Calculated properties

When the reaction O-H* + MoCp2H2 → O-MoH(C5H5)2* + H2 (MoCp2H2 = bis(cyclopentadienyl)dihydridomolybdenum) at a full inhibitor layer of bis(dimethylamino)dimethylsilane (bound by SiMe2(NMe2)2 + H* → SiC4H12N* + C2H7N; 2.1 per nm²), less one molecule per cell, on amorphous SiO2 film surface with an areal OH density of 4.1/nm² (lateral cell area 1.45 nm², under 10 Pa of gas) is calculated with transition-state theory on rev-vdW-DF2//r²SCAN+rVV10 (remark: not checked against measurements; a spectator ligand has slipped on or left its metal; includes a rearrangement of the surface; one patch of a glass that a learned potential made; the reference layer relaxed to a lower form; the slab has a lower form; with estimated vibrations), the log10 of the net rate per site in s⁻¹ at 150 °C, for this reaction in the absence of competing ones is -24.0, the log10 of the net rate per site in s⁻¹ at 250 °C, for this reaction in the absence of competing ones is -19.5 and the log10 of the net rate per site in s⁻¹ at 350 °C, for this reaction in the absence of competing ones is -16.4.